formula, space group, case, method, remark, result
YCa2C6, C2/m, -, DFT (r2SCAN), -, photon-energy span of the optically clear window above the lowest-lying plasmon mode 1.38 eV; hyperbolic bandwidth 0.74 eV; CIELAB chroma 41; color coordinate L* 41; CIELAB a* 34; CIE 1976 colour parameter b* 23
BaS8, C2, element: Ba, "r2SCAN, harmonic", -, "lowest zone-centre optical mode frequency calculated with r2SCAN (negative if imaginary) 37 1/cm; r2SCAN maximum zone-center phonon frequency without the nonanalytic correction 480 1/cm; DFT (r2SCAN) frequency of the lowest-lying period-doubling lattice mode (imaginary taken as negative) 14 1/cm; largest imaginary phonon frequency (r2SCAN, given as negative, 0 if none) 0 1/cm; maximum phonon frequency (r2SCAN) 482 1/cm; r²SCAN mean phonon frequency 210 1/cm"
OsN3F2, P-1, -, r2SCAN+rVV10, with a line 89% as strong at 137 cm⁻¹, Raman shift of the strongest line from 120 to 400 cm⁻¹ 163 1/cm
Sr2HfO4, Pbca, temperature: 300, Boltzmann equation in r2SCAN, -, "Tr(κL)/3 (r2SCAN, T = 300 K) 1.9 W/m·K; smallest principal value of the lattice thermal conductivity tensor at room temperature from the Boltzmann transport equation with r²SCAN 1.61 W/m·K; lattice thermal conductivity anisotropy ratio κ_max/κ_min at room temperature (BTE, r2SCAN) 1.27; mean fractional phonon linewidth ⟨Γ/ω⟩ at room temperature from r²SCAN 6.8 %; fraction of the phonon thermal conductivity carried by interband tunneling at room temperature (r2SCAN BTE) 32.55 %"